{"formula": "CaTe2Br", "sg": "Cmcm", "xc": "LDA", "density [g/cm³]": 5.60, "states at Fermi level [per eV per atom]": 0.17}